Computed values

DFT (r2SCAN) gives a (110) slab of rhodium oxide RhO₂ (P4₂/mnm) a surface energy of 1.48 J/m².

r²SCAN+rVV10 predicts that the (011) surface of BaTiO3 (Amm2) (remark: may be polar) has a surface energy of 1.48 J/m².

DFT (r2SCAN) predicts that a (011) slab of Ru₃AuAl₄ intermetallic (Pmmm) has a surface energy of 2.43 J/m².

r²SCAN+rVV10 gives a (001) slab of Co₂Ir intermetallic (Cmcm) a surface energy of 2.51 J/m².

DFT (r2SCAN) gives orthorhombic NaTaO₃ (001) (Pnma) (another cut) (remark: may be polar) a surface energy of 1.79 J/m².

r²SCAN+U gives Y₇InCr₈Te₈O₄₈ (0001) (P-1) a surface energy of 1.49 J/m².

r²SCAN+rVV10 gives the (100) surface of Hg3Bi4Sb2 (P-1) a surface energy of 0.50 J/m².

r²SCAN+rVV10 gives a (010) slab of SrLaO₂(O₂) (Cm) a surface energy of 0.89 J/m².